According to transition-state theory on HSE06-D3(BJ)//r2SCAN+rVV10, the reaction O-H* + Ru(PhEt)(Et-chd) → O-Ru(PhEt)(Et-chd·H)* (Ru(PhEt)(Et-chd) = (1-ethyl-1,4-cyclohexadiene)(ethylbenzene)ruthenium) at a full inhibitor layer of bis(dimethylamino)dimethylsilane (bound by SiMe2(NMe2)2 + H* → SiC4H12N* + C2H7N; 0.7 per nm²) on SiOCH, modeled as methylated amorphous SiO₂ with 2.8 Si-CH₃ and 1.4 OH per nm² (1.45 nm² cell, gas at 10 Pa) (remark: not checked against measurements; one patch of a glass that a learned potential made; the product can fall back, so it assumes a further step that takes 1 s; the slab may have a lower form; with estimated vibrations) has a log10 of the net rate per site in s⁻¹ at 150 °C, for this reaction in the absence of competing ones of -17.7, a log10 of the net rate per site in s⁻¹ at 250 °C, for this reaction in the absence of competing ones of -17.2 and a log10 of the net rate per site in s⁻¹ at 350 °C, for this reaction in the absence of competing ones of -17.0. According to a mean-field microkinetic model on rev-vdW-DF2 (worse than guessing on published processes), the Ru(CH₂CHCH₂)₂(cod)/H₂O thermal ALD process for Ru on Ru(0001) (doses: 10 Pa for 2 s then 100 Pa for 10 s, with 5 s purges, cod: 1,5-cyclooctadiene) (remark: this model missed its lab check; the model has no sink for the precursor's carbon, so any that stays limits growth; self-limited growth) has a net number of Ru atoms deposited per unit area per cycle at 400 °C of 1.3 atoms/nm². According to PBEsol ΔSCF on r2SCAN+rVV10 geometries, a surface Ni atom (bonded to 5 Si, and to C of the adsorbate; 0.2 Å above the adsorbate-free surface's top heavy atom) beside reacted Mo(CO)6 (split into C5MoO5 (on Ni and Si) and CO (on Ni)) on bare NiSi(010), in the setting Pnma, whose b is the shortest axis (coverage 0.89 per nm²) (remark: its lab check passed, but had no case like this; the thin slab distorts; the surface is metastable, as it has a lower form; its calibration, in a metal, may not carry over; other products may be lower) has a Ni 2p3/2 core-level binding energy (CLBE, Fermi-level reference, aligned to one measured peak) of 853.46 eV. According to HSE06 on r2SCAN geometries, Si3Ge (P-4m2) with In on 12.5% of the Ge sites (1.5×10²¹ cm⁻³) (ordered alloy, periodic array of neutral dopants, at the undoped r2SCAN lattice, no spin-orbit coupling) (remark: this method missed its lab check) has a theoretical Δ(EC − EV) on doping for the host-like band edges of -0.211 eV. According to r2SCAN meta-GGA, an O atom (bonded to 4 In; 3.86 Å from the defect) at an O vacancy (charge 0; the missing O was bonded to 2 In and 1 Zn; nearest metals In at 1.7 Å, In at 1.9 Å, Zn at 2.1 Å, In at 3.4 Å and In at 3.5 Å) in amorphous In-Ga-Zn oxide (In:Ga:Zn = 10:1:1) (remark: not checked against measurements; a learned potential made the glass; it may ionize in a larger cell; with the core hole its sign may differ) has an initial-state O 1s binding energy relative to the average for oxygen in the defect-free film of -0.01 eV and a defect-induced initial-state shift in the O 1s binding energy of the same atom of -0.07 eV. According to ωB97M-V/SMD//B3LYP-D4 with no outer waters, aqueous-phase [Al(NH₂OH)(OH)(H₂O)₄]2+ (octahedral, singlet, ligand bound by 1 O on N, protonated at amine N; ligand, in any protonation state: hydroxylamine) has a highest occupied molecular orbital (HOMO) energy of -11.029 eV, a LUMO level (possibly a diffuse orbital) of 0.329 eV, a ΔE_solv (continuum model) of -896.6 kJ mol⁻¹ and a dipole moment (origin at the center of mass) of 3.44 D. At the r2SCAN+rVV10 level, h-BN-like Al₀.₆₇Sc₀.₃₃N with 12.5% Lu substitution on the cation sublattice, layers constrained to be planar (stress-free, one quasi-random Al26Sc16Lu6N48 cell) shows a mean Bader net atomic charge on aluminum of 2.50 e, a mean Bader net atomic charge on scandium of 1.88 e, a mean Bader net atomic charge on lutetium of 1.92 e and a mean Bader net atomic charge on nitrogen of -2.22 e. According to optB88-vdW//rev-vdW-DF2, the reaction Mo(CH2CHCH2)Cp(CO)2* → Mo(CH2CHCH2)(CO)2* + (Cp)* on Mo(110) precovered with 4.6 H per nm² (1.75 nm² cell) (remark: the same calculation in rev-vdW-DF2 missed its lab check on clean surfaces' barriers; a bond is so stretched that an adsorbate may be little more than its pieces; an adsorbed state may be short-lived; DFT didn't follow the whole path) has an ETS − EIS, with the adsorbed reactant as initial state of 1.86 eV. At the r2SCAN meta-GGA level, V_In–H complex near the a-HfO₂/a-In₂O₃ interface (3.0 Å into the amorphous In2O3 from interface 1) (remark: one site in one model; shallow levels aren't counted; includes a wider rearrangement of the stack; a broken-symmetry spin state; its depth differs with its charge) shows a stable charge state at the VBM of amorphous In₂O₃ of 4 e and a defect charge state with the Fermi level at the conduction band edge of amorphous In₂O₃ of -2 e. At the HSE06 hybrid DFT level, an arsenic-on-titanium substitution in rhombohedral barium titanate (remark: this method missed its lab check) shows a highest stable charge state of 1 e and a lower end of the stable charge-state range of -1 e. At the RPBE level, pseudomorphic Ti on Rh(111) (remark: the same calculation in r2SCAN+rVV10 missed its lab check on wetting) shows a formation energy per atom of monolayer 1 relative to the unstrained bulk metal (negative = wetting) of -0.27 eV, a formation energy per atom of monolayer 2 relative to the unstrained bulk metal of 0.10 eV, a formation energy per atom of monolayer 3 relative to the unstrained bulk metal of 0.20 eV, a difference in surface energy between the 1 ML-covered and clean substrate, film atoms referenced to the bulk metal of -0.67 J m⁻², an adsorption energy per atom of the first monolayer, free-atom reference (positive = exothermic) of 5.08 eV and a subsurface burial energy of the first monolayer, per atom (negative if burial is favored) of -1.04 eV. At the PBE0-D3(BJ)//ωB97X-D3(BJ) level, O⁺ fragment ion production via e⁻ + ReO₃ → ReO₂ + O⁺ + 2e⁻ in the gas phase (remark: not checked against measurements) shows a reaction threshold energy from thermochemistry at 0 K of 20.21 eV. At the r2SCAN-D4//ωB97X-D3(BJ) level, H atom loss from gaseous HN₃ to form NNN (parent molecule: hydrazoic acid) (remark: not checked against measurements) shows a bond strength (BDE, 0 K) of 3.63 eV. According to optB88-vdW//rev-vdW-DF2, an adlayer of CN on the Al-terminated (110) surface of Al₃Ti (1.4 nm² cell) (remark: not checked against measurements) has a mean energy of formation per adspecies at a surface density of 0.7 nm⁻², relative to CH₄(g), NH₃(g) and H₂(g) of 1.86 eV. According to r2SCAN meta-GGA, an O atom (bonded to 2 Ga and 1 Zn; 3.62 Å from the defect) (the lower in coupling of 2 such) at interstitial H (charge -1; as a hydroxyl; nearest metals Ga at 2.4 Å, Zn at 2.6 Å, In at 2.9 Å, Zn at 3.0 Å and Zn at 3.0 Å) in amorphous In-Ga-Zn-O (In:Ga:Zn = 1:3:2) (remark: such values missed their lab check; a learned potential made the glass; metals trap two of the electrons, and in HSE06 such forms are almost never as stable as charge +1; includes a lasting rearrangement of the glass) has a nuclear quadrupole coupling constant C_Q of ¹⁷O of 4.45 MHz and a ηQ of 0.74. According to rev-vdW-DF2, the band of the symmetric Hf-Cl stretch of Cl bonded to Hf (one mode per cell) at the reacting site after the step Si-H* + HfCl4 → Si-HfCl3* + HCl on hydrogen-terminated silicon (110) with one hydrogen atom on every surface atom (1.3 nm² cell) (remark: not checked against measurements; the product may have lower forms) has an IIR per cell (E ⊥ surface) of 12 km/mol.